Simulation summary

[r2SCAN meta-GGA] extra Rh atom in borosilicate glass with four B to 15 Si, charge +1 e, most stable site in each amorphous cell, cell-averaged (remark: this method missed its lab check; the glass is a bond-switching model): d_min(Rh–X), X = any neighbouring atom = 2.30 Å
[HSE06 hybrid DFT] quartz (silica) [P3₂21, trigonal], Al incorporated on the Si sublattice paired with a F interstitial defect, most favourable atomic arrangement for each defect charge (remark: the supercell may bias an open shell's anisotropy; not checked against measurements): P_min (q = -1, EF at VBM), lowest principal value of the elastic dipole tensor Pij (P > 0 for expansion) = 5.1 eV, P2 (principal elastic dipole components ordered P1 ≤ P2 ≤ P3, positive = expansive), q = -1, EF = E_VBM = 8.5 eV, maximum eigenvalue of the elastic dipole tensor Pij for q = -1 and EF = E_VBM (positive = expansive) = 11.3 eV
[a mean-field microkinetic model on rev-vdW-DF2 (worse than guessing on published processes)] two-step iridium thermal ALD on an Ir(211) substrate with an Ir(hfacac)(CO)₂–H₂ pulse sequence, doses: 10 Pa for 2 s then 100 Pa for 10 s, with 5 s purges, hfac: hexafluoroacetylacetonate (remark: this model missed its lab check; every site acts as a step edge in the model; the precursor already loosens a ligand as it lands; the model has no sink for the precursor's carbon, so any that stays limits growth; self-limited growth): net Ir growth per cycle at 300 °C = 4.2 atoms/nm², net Ir growth per cycle at 400 °C = 4.1 atoms/nm²
[r2SCAN+rVV10] β-Si3N4(0001) with 6.0 NH2 and 6.0 NH per nm², band of the rock of NH2 bonded to Si (mixed with the bend of NH bonded to two Si; the lower in wavenumber of 2 such; one mode per cell) at the reacting site before the step N-MoF5* + NH3 → N-MoF4(NH2)* + HF (earlier: MoF6 binds at N-H and loses F as HF; one surface proton had also moved), 1.5 nm² cell (remark: such values missed their lab check in r2SCAN+rVV10): harmonic vibrational wavenumber ν̃ = 811 cm-1
[PBEsol ΔSCF on r2SCAN+rVV10 geometries] hydroxylated monoclinic HfO2(-111), with 2.3 terminal OH and 2.3 bridging OH per nm², surface O atom (bonded to H and Hf, and to In of the adsorbate; 0.1 Å above the adsorbate-free surface's top heavy atom) beside intact adsorbed InCl3, coverage 0.76 per nm² (remark: its lab check passed, but had no case like this): binding energy Eb of the oxygen 1s level with respect to the vacuum level of the surface without adsorbates (calibrated to one measured line) = 536.69 eV, O 1s relative binding energy (substrate line set to zero) = 1.34 eV
[r2SCAN meta-GGA] amorphous In-Ga-Zn-O (In:Ga:Zn = 1:2:1), In atom (bonded to 6 O; 3.90 Å from the defect) at an O vacancy holding one H (charge +1; as H on metal; the missing O was bonded to 1 In and 2 Ga; nearest metals Ga at 1.8 Å, In at 2.3 Å, Zn at 2.8 Å, Zn at 2.8 Å and Zn at 3.1 Å) (remark: such values missed their lab check, which had only other elements; a learned potential made the glass): ¹¹⁵In C_Q = 148 MHz, asymmetry parameter η of the electric field gradient tensor = 0.74
[optB88-vdW//rev-vdW-DF2] Al(CH₃)₂ coadsorbed with a pre-existing acetylacetonate adlayer (2.5 acac per nm²) on an Al/Sc-terminated Al₃Sc(111) slab, 2.03 nm² cell, acac: acetylacetonate (remark: the same calculation in rev-vdW-DF2 missed its lab check on clean surfaces): energy of formation from Al(s), CH₄(g) and H₂(g) = -0.26 eV
[HSE06 on r2SCAN+rVV10 geometries] antipolar orthorhombic (Pbca) HfO₂ co-doped with 12.5 cat.% Y and 6.25 cat.% W, σ = 0, single SQS configuration, Hf₂₆Y₄W₂O₆₄ (remark: not checked against measurements): highest occupied level relative to that of the polar Pca2_1 phase, aligned at the anions = -0.07 eV, conduction band minimum relative to that of the polar Pca21 phase (aligned at the anions) = -0.06 eV
[r2SCAN meta-GGA] zirconium disilicide [Cmcm, orthorhombic], off-center O on the Si site, Si 4c site with nearest-neighbor Si at 2.39 Å (remark: not checked against measurements): relative formation energy of O (most stable site = 0) under extreme Si-rich conditions, at which a native defect forms at no energy cost = 1.20 eV
[a mean-field microkinetic model on rev-vdW-DF2 (worse than guessing on published processes)] thermal ALD of NiSi on Ni/Si-terminated NiSi(111) from Ni(EtCp)2, then SiH2I2, doses: 10 Pa for 2 s then 100 Pa for 10 s, with 5 s purges (remark: this model missed its lab check; growth from the precursor alone may be false; the model has no sink for the precursor's carbon, so any that stays limits growth; some by-products' volatility is assumed; by-products leave only because the model's crowding weakens their binding; self-limited growth, with solid C favoured; the amount may depend on the film's assumed reach; not yet steady): net Ni growth per cycle at 400 °C = 25 atoms/nm², net Si growth per cycle at 400 °C = 25 atoms/nm²
[r2SCAN+rVV10] YF₃(010) surface with one added formula unit of YF₃, reaction Y(CH3)* + F* + CH4(g) → Y(CH3)2* + HF(g) at the added Y atom (originally bonded to 6 F), 1.66 nm² slab cell (remark: not checked against measurements): ΔE_rxn for the ligand-uptake step = 3.06 eV
[HSE06 ΔSCF on r2SCAN+rVV10 geometries] clean In₀.₅Ga₀.₅As(110), Si atom (bonded to 2 N and 2 C) of intact adsorbed SiMe2(NMe2)2, at a coverage of 0.69/nm² (remark: not checked against measurements; the alloy is an ordered stand-in): XPS chemical shift of Si 2p3/2 relative to silicon bonded to 2 N and 2 C in gaseous BDMADMS = 0.27 eV
[GGA-PBEsol] adsorbate-free Al(111), band of the rock of CH3 bonded to Si (the lower in wavenumber of 2 such; 3 modes per cell) at the reacting site after the step SiMe3* → SiMe2* + Me* (earlier: SiMe3(NMe2) dissociates at its bond to NMe2), 1.1 nm² per periodic cell (remark: not checked against measurements; the product may have lower forms): IR intensity per cell with the field normal to the surface = 4.3 km/mol
[HSE06 ΔSCF on r2SCAN geometries] amorphous In-Ga-Zn-O (In:Ga:Zn = 2:1:3), O atom (of a hydroxyl; neighbours Ga at 1.91 Å (which has 4 O), Zn at 2.23 Å (5 O), In at 2.30 Å (6 O); H at 1.012 Å; 1.01 Å from the defect) at interstitial H (charge +1; as a hydroxyl; nearest metals Ga at 2.2 Å, Zn at 2.4 Å, Zn at 2.6 Å, Ga at 2.9 Å and In at 2.9 Å) (remark: a learned potential made the glass; without the cell's charged background, about 0.2 eV higher per unit of positive charge): O 1s binding energy relative to the average for oxygen in the defect-free film = 1.75 eV
[TASK on r2SCAN geometries] F-43m GaAs host with hafnium incorporated at 3.12% of the gallium lattice positions (6.9×10²⁰ cm⁻³), without spin-orbit coupling, periodic arrangement of neutral dopant atoms, undoped bulk r2SCAN cell dimensions (remark: not checked against measurements): EV(doped) − EV(undoped) with the host cores aligned = -0.102 eV, remaining spectral weight at the top of the valence band = 95 %, Hf share of the VB edge = 2.6 %, valence band edge spin splitting (minority minus majority) = 0.016 eV, doping-induced conduction band edge shift (aligned at the host cores) = 0.026 eV, unfolded spectral weight of the conduction band minimum = 89 %
[BEEF-vdW on rescaled rev-vdW-DF2 geometries] Ga at one N site 0.8 Å deep in the N-terminated ε-TaN(10-11) slab, relaxed Ga position: off-site (remark: the same calculation in rev-vdW-DF2 missed its lab check on pure metals): N→Ga substitution energy, Ga from gaseous GaH₃ minus 3/2 H₂, N to gaseous NH₃ minus 3/2 H₂ = -0.22 eV, energy change on moving the impurity to this site from an equivalent site 4.8 Å below the surface = -5.84 eV
[r2SCAN meta-GGA] amorphous In-Ga-Zn-O (In:Ga:Zn = 3:1:1), In atom (bonded to 5 O; 2.91 Å from the defect) at interstitial H (charge -1; as a hydroxyl; nearest metals Zn at 2.4 Å, In at 2.6 Å, Ga at 2.6 Å, In at 2.7 Å and In at 2.9 Å) (remark: such values missed their lab check, which had only other elements; a learned potential made the glass; metals trap two of the electrons, and in HSE06 such forms are almost never as stable as charge +1; includes a lasting rearrangement of the glass): ¹¹⁵In C_Q = 349 MHz, asymmetry parameter η of the electric field gradient tensor = 0.17
[HSE06 hybrid DFT] Si DB (back bonds: 2 Si, 1 O) + H near the HfSiO₄/Si(001) interface, 0.6 Å from the bottom HfSiO₄/Si(001) interface (interface 2), on the Si side (remark: one site in one model; a lower structure may be missing; this method missed its lab check): E(products) − E(reactants) for passivation by atom exchange with molecular H₂, with εF at silicon midgap = -1.23 eV
[PBEsol ΔSCF on r2SCAN+rVV10 geometries] surface-hydroxylated anatase TiO₂(001) (4.7 OH_t/nm²), C atom (bonded to 3 H and C; one of 3 alike) of intact adsorbed NEt3, at a coverage of 0.78/nm² (remark: not checked against measurements; the real surface's full reconstruction is left out; at best metastable, as a reacted form is lower): core-level C 1s binding-energy shift (relative to C bonded to 3 H and C in gaseous NEt3) = -0.40 eV
[RPBE//rev-vdW-DF2] Si₃H₈(ads) → SiH₃SiH₂SiH₂(ads) + H(ads) on Si-terminated PtSi(011), axes b < a < c, at an Si precoverage of 15.8 nm⁻², slab cell with a surface area of 1.58 nm² (remark: the search may have missed a lower arrangement of the layer; the clean surface was searched harder than the layer): transition-state destabilisation relative to the clean surface, both energies referenced to the gas (positive = less stable) = 0.34 eV
[PBEsol on r2SCAN+rVV10 geometries] short-circuited CoSi₂/o-Hf₀.₅Zr₀.₅O₂/CoSi₂ heterostructure (polar Pca2_1 phase, Si-terminated electrodes, all layers (001)-oriented), 8 cation planes thick, ordered alloy, fluorite-type CoSi2 strained to fit the film, abrupt single-domain model, polarization counted from cubic fluorite, with 1/2 O added and 1/2 H added for each outermost cation at its top interface, polarized toward the top interface (remark: the same calculation in HSE06 missed its lab check; the electrode is strained by up to 5.1%; an electrode reconstructed; electrons in the film probably pin an interface's barrier): electron Schottky barrier height with polarization pointing away from the interface = 1.16 eV, Schottky barrier for electrons ΦBn (P toward the contact) = 0.36 eV, hole barrier Φh at the interface with negative bound polarization charge = 2.85 eV, Schottky barrier for holes ΦBp (P toward the contact) = 3.65 eV
[r2SCAN+rVV10] amorphous ZrSiO4, one H2O molecule, at one cell's lowest site, centred 2.28 Å from the nearest atom of the undisturbed glass, closest contact H to O 1.59 Å, at rest (remark: a learned potential made the glass; bonds of the glass change; for the intact gas, which may also react with the glass): 7th highest harmonic frequency from the guest-only partial Hessian = 450 cm-1, 8th highest harmonic frequency from the guest-only partial Hessian = 290 cm-1, 9th highest harmonic frequency from the guest-only partial Hessian = 250 cm-1
[HSE06 hybrid DFT] Co interstitial inside the layer of free-standing monolayer 1T-HfS₂ (remark: such sites, shapes and spins missed their lab check): total spin moment, charge state 0 = 1 μ_B, Co–S bond length to the nearest neighbor (q = 0) = 2.20 Å, Co Bader charge, charge state 0 = 0.28 e
[DFT-LDA] anatase TiO₂ co-doped with 1 P on Ti and 1 N on O sites per 16 formula units, lowest in energy of the arrangements tried, cell shape and volume relaxed, space group P1, parent anatase cell axes with a ≤ b (remark: not checked against measurements; the cell is polar, so this may be a frozen ferroelectric's response; includes local shifts around the defects): point-charge polarization with formal ionic charges = 10.3 μC/cm2